Q: What does r²SCAN give for interstitial hydrogen at the coincidence boundary between NiAl(110) and the Si-terminated (111) surface of 3C-SiC (one impurity atom per 1.16 nm², near-coincidence match of 10:14 surface cells, in-plane rotation 10.9°, misfit accommodated by straining SiC 1.4% and -0.6%) (remark: not checked against measurements; an idealized interface, with no sites tried inside the SiC)?
A: The interstitial segregation energy from bulk NiAl at the lowest-energy segregation site (negative if exothermic) is -0.63 eV.